Simulation summary

monoclinic HfO₂, complex of yttrium at the hafnium position and carbon at the oxygen position, charge 0, spin 1/2, on the O site with 3 Hf at a mean 2.08 Å, about C1 symmetry, nucleus: Hf with 7 O at 2.04 to 2.24 Å, 3.15 Å from the atom with the most spin
functional: DD-PBE0 on HSE06 geometries
remark: the isotropic part lacks core polarization
A_iso(¹⁷⁷Hf): 24.2 MHz
¹⁷⁷Hf anisotropic hyperfine parameter b (A∥ = a + 2b): 1.68 MHz